Computed values

amorphous In2O3, In atom (bonded to 5 O; 3.91 Å from the defect) at interstitial H (charge -1; as H on metal; nearest metals In at 2.0 Å, In at 2.1 Å, In at 2.4 Å, In at 2.8 Å and In at 3.3 Å)
functional: LAK on r2SCAN geometries
remark: such values missed their lab check, which had only other elements; a learned potential made the glass; usually not the lowest form at this charge
¹¹⁵In NQCC (C_Q): -303 MHz

hydroxylated monoclinic HfO2(-111), with 2.3 terminal OH and 2.3 bridging OH per nm², Br atom (bonded to Si) of intact adsorbed SiBr4, coverage 0.76 per nm²
functional: r2SCAN ΔSCF on r2SCAN+rVV10 geometries
remark: its lab check passed, but had no case like this; partly dissociated, with a bond stretched by over 18%; at best metastable, as a reacted form is lower
Br 3d5/2 binding energy (referenced to the vacuum level of the adsorbate-free surface, calibrated to one measured line): 73.83 eV

gaseous CuF2, name: copper difluoride
functional: binary-encounter-Bethe (BEB) theory on G0W0 levels//ωB97X-D3(BJ)
remark: not checked against measurements
σ$_{max}$ (total electron-impact ionization): 5.67 Å²
electron energy E$_{max}$ at peak ionization cross section: 126 eV

amorphous HfO2 on amorphous SiO2, O atom (bonded to 3 Hf at 2.06 to 2.11 Å; 3.9 Å from the defect's centre; 2.1 Å into the amorphous HfO2 from the interface) at interstitial H (charge +1; 5.8 Å into the amorphous HfO2 from the interface) in a stack
functional: r2SCAN ΔSCF on HSE06 geometries
remark: atoms' shifts narrowly missed their lab check; one small model of the interface
O 1s XPS peak shift toward higher binding energy from the average position inside the amorphous HfO$_2$ before the defect is introduced: 0.21 eV

parallel bilayer of CdI$_2$-type ZnBr$_2$ on SnS$_2$ in AbC AbC stacking, sites lettered from the bottom, anions in capitals, strained to a common lattice
functional: rev-vdW-DF2
remark: not checked against measurements; sensitive to the choice of valence shells
vdW gap d$_{vdW}$ (atomic plane to atomic plane): 3.116 Å

amorphous In-Ga-Zn oxide (In:Ga:Zn = 10:1:1), O atom (bonded to 4 In at 2.14 to 2.26 Å), defect-free, quenched sample 7
functional: r2SCAN with semicore states
remark: such values missed their lab check; a learned potential made the glass
¹⁷O QCC (C_Q): 2.72 MHz

non-crystalline SiO$_2$ with 4.1 F atoms per square nanometre, etch step (*O)SiF3 + CF3(g) → *O• + SiF3(CF3)(g) (CF3• breaking the last Si-O back bond, from the Si side; once the site has reacted with 1 HF), at a site where one Si atom starts bonded to F at 1.56, F at 1.56, F at 1.57, O at 1.60 Å, 1.45 nm² cell
functional: transition-state theory on HSE06-D3(BJ)//r2SCAN+rVV10 with a CCSD(T) cluster correction
remark: this method missed its lab check on barriers; one patch of a glass that a learned potential made; one site of one small amorphous model; semilocal DFT tends to lower or remove radicals' barriers; the surface is metastable, as it has a lower form
log10(rate/s⁻¹) per free site, from the gas at 1 Torr and 25 °C: -47.1
log10(rate/s⁻¹) per free site, from the gas at 1 Torr and 250 °C: -26.3
log10(rate/s⁻¹) per free site, from the gas at 1 Torr and 600 °C: -15.0
common logarithm of the elementary-step rate constant in s⁻¹ at 25 °C, referenced to the adsorbed state: -40.3
common logarithm of the elementary-step rate constant in s⁻¹ at 250 °C, referenced to the adsorbed state: -18.1
common logarithm of the elementary-step rate constant in s⁻¹ at 600 °C, referenced to the adsorbed state: -6.2

fluorinated α-Al2O3(0001), with 10.2 F per nm², ligand transfer F* + Al(C2H5)3 → C2H5* + AlF(C2H5)2, which hands C2H5 to a top Al atom (originally bonded to 2 O and 2 F), 1.37 nm² cell
functional: r2SCAN+rVV10
remark: this method missed its lab check on barriers; a higher saddle may lie on the way; the starting site has a lower form
activation energy E$_a$, referenced to the adsorbed state: 0.14 eV
TS energy relative to separated reactants: -1.40 eV
reverse reaction barrier with the products still adsorbed: 0.37 eV

HfZrO4 in Pc, Al on Hf's site next to N on O's site, polar orthorhombic phase, Hf and Zr in alternate (001) planes, charge +3, spin 1/2, on the O site with 2 Hf and 1 Zr at a mean 2.11 Å, about C1 symmetry, nucleus: Zr with 7 O at 2.09 to 2.28 Å, 3.19 Å from the atom with the most spin
functional: r2SCAN on HSE06 geometries
remark: the isotropic part lacks core polarization; in a test radical the isotropic part was over 25% off the all-electron value
b(⁹¹Zr) (axial hf coupling, A∥ = a + 2b): -1.59 MHz

the aqueous cleavage of the Si-Cl bond of Si(SiH3)3-Cl (a cluster model of silicon after a halogen's etch) by F⁻, 3 further explicit waters, etchant at 1 mol/L, associative path
functional: DLPNO-CCSD(T)/CBS//B3LYP-D4 plus ωB97M-V/SMD solvation
remark: this method missed its lab check; no saddle was found, so a constrained structure stands in for it
free energy of the second transition state (Si–Cl bond breaking) relative to the isolated reactants at 25 °C: -15.5 kJ mol⁻¹

Ge vacancy with added H near the interface of pseudomorphic Si0.5Ge0.5 on Si(001), 3.5 Å into the Si0.5Ge0.5 from interface 1
functional: hybrid DFT (HSE06)
remark: one site in one model
net spin moment of the cell at charge -1: 0.00 μ_B
d$_{min}$ of the H atom (bond to Si, q = -1): 1.485 Å
intrinsic atomic orbital (IAO) partial charge of H in charge state -1: -0.08 e

adsorbate-free W(110), band of the W-O stretch of O bonded to Mo and three W (mixed with the antisymmetric W-O stretch of O bonded to Mo and three W; antisymmetric Mo-O stretch of O bonded to Mo and three W; the 3rd highest in wavenumber of 3 such; one mode per cell) at the reacting site after the step MoO2Cl* → MoO2* + Cl* (earlier: MoO2Cl2 dissociates at its bond to Cl), 1.1 nm² cell
functional: DFT (PBEsol)
remark: other bonds also changed, which the equation doesn't show; the product may have lower forms
average length of the bonds undergoing the stretching vibration: 2.161 Å

Hacac adsorbed on Al/Cu-terminated η2-CuAl(001) (axes b < c < a), Hacac: acetylacetone (enol)
functional: r2SCAN+rVV10//rev-vdW-DF2
remark: the same calculation in rev-vdW-DF2 missed its lab check on binding energies
harmonic-oscillator adsorption free energy at 10 Pa, 200 °C: -1.05 eV
harmonic-oscillator adsorption free energy at 10 Pa, 300 °C: -0.74 eV
harmonic-oscillator adsorption free energy at 10 Pa, 400 °C: -0.43 eV

wurtzite gallium nitride in #186, complex formed by a N self-interstitial and a Mn substitutional on Ga, charge -1, Cs symmetry, local vibrational mode: the highest of 3, mainly a stretch of N-N
functional: DFT (r2SCAN)
squared amplitude of the normalized mass-weighted eigenvector on one N atom at a distance of 1.43 Å from the defect N: 0.49
fraction of the mode's kinetic energy localized on the defect's N atom: 0.48
angle between the c axis and the displacement of the defect N atom: 84 °

single Ta adatom on 3% biaxially tensile-strained Ru(0001)
functional: RPBE
remark: not checked against measurements
lowest hopping diffusion barrier: 0.473 eV

rutile SnO2 in P42/mnm, Cr on Sn's site, in its lowest form at each charge
functional: DFT (r2SCAN)
remark: not checked against measurements
relaxation volume of the defect with charge -1, electron chemical potential at the VBM: -4.0 Å3
defect relaxation volume in charge state -1 at E$_F$ = E$_{CBM}$: -12.5 Å3

the gas-phase reaction CH3CH2NCH2 → C2H4 + CH2NH
functional: ωB97M(2)//PBE0-D3(BJ)
remark: not checked against measurements
298 K enthalpy of reaction: 94.0 kJ mol⁻¹

clean ($\bar{1}$11) face of ZrO$_2$ in the monoclinic phase, Si atom (in SiH3; bonded to 3 H, and to O of the surface) of reacted SiH3Cl (split into SiH3 (on O) and Cl (on Zr)), coverage 0.75 per nm²
functional: r2SCAN ΔSCF on r2SCAN+rVV10 geometries
remark: not checked against measurements; other products may be lower
Si 2p3/2 XPS chemical shift vs. the Si atom bonded to 3 H and Cl in the free SiH$_3$Cl molecule: -1.68 eV
initial-state term of the Si 2p3/2 core-level shift versus Si with 3 H and Cl neighbours in SiH$_3$Cl vapour: -0.32 eV
ΔBE_final(Si 2p3/2) vs. gas-phase SiH$_3$Cl, Si with 3 H and Cl neighbours: -1.36 eV

a-In–Ga–Zn–O with cation ratio In:Ga:Zn = 4:2:3, O atom (bonded to 2 In, 1 Ga and 1 Zn; 3.16 Å from the defect) at an O vacancy (charge +2; the missing O was bonded to 2 In, 1 Ga and 1 Zn; nearest metals In at 2.1 Å, Zn at 2.3 Å, Ga at 2.5 Å, In at 2.7 Å and In at 3.4 Å)
functional: HSE06 on r2SCAN geometries
remark: such values missed their lab check; a learned potential made the glass
¹⁷O QCC (C_Q): 3.78 MHz

Σ59 (553)[1-10] symmetric tilt grain boundary in fcc Cu, pulled along its normal at 0 K with the lateral lattice held, 50-site bicrystal 2.5 Å across at its narrowest with boundaries 12 Å apart, 450 eV cutoff, strain counted from the clean bicrystal's length
functional: DFT (r2SCAN)
remark: a rearranged structure's, as it gave way in part first, so it may depend much on the loading steps
d(Cu–Cu) of the most-stretched pair at the stress maximum: 3.74 Å
radius of the largest void at peak stress, measured to the nearest nucleus: 2.1 Å
maximum transverse slip between neighbouring atoms at the ideal strength point: 0.5 Å

ferroelectric o-phase (Pca21) Hf$_{0.5}$Zr$_{0.5}$O$_2$ (001) layer between two grounded Ti-terminated TiN (111) contacts, 8 cation planes thick, ordered alloy, rock-salt TiN strained to fit the film, abrupt single-domain model, polarization counted from cubic fluorite, polarized from bottom to top, with one O vacancy in the outermost layer at the bottom interface, one per 79 Å², neutral cell
functional: r2SCAN+rVV10
remark: not checked against measurements; the film became distorted at an interface
shortest vacancy–Zr distance after geometry optimization: 2.45 Å
shortest vacancy–Hf distance after geometry optimization: 2.32 Å

uncovered (010) surface of beta-phase Ga$_2$O$_3$, etch step *GaF + HF(g) → *GaF-F + H (on 1 O), where F is shared with Ga (HF splitting its H-F bond; once the site has reacted with 1 HF), 1.37 nm² cell
functional: r2SCAN+rVV10
remark: the molecule first splits at other atoms; the saddle covers only a later part of the step; the surface is metastable, as it has a lower form
Ga-F distance at the transition state (a bond that the reaction forms): 2.16 Å
scissile F–H bond length in the transition structure: 3.55 Å

polar orthorhombic (Pca21) Hf$_{0.5}$Zr$_{0.5}$O$_2$ with Y on 6.25% of the cation sites and W on 3.12% of the cation sites, stress-free, one quasi-random Zr15Hf14Y2WO64 cell
functional: DFT (PBEsol)
remark: not checked against measurements
B$_H$: 204 GPa
G$_{VRH}$: 103 GPa

amorphous InGaZnO4 with 6.9 OH per nm², band of the bend of OH bonded to Ga and In (the higher in wavenumber of 2 such; one mode per cell) at the reacting site before the step O-AlCl2* + H2O → O-AlCl(OH)* + HCl (earlier: AlCl3 monomer binds at O-H and loses Cl as HCl), 1.2 nm² cell
functional: DFT (PBEsol)
remark: not checked against measurements; one small patch, and a learned potential made the glass
IR band intensity per simulation cell (electric field along the surface normal): 3.4 km/mol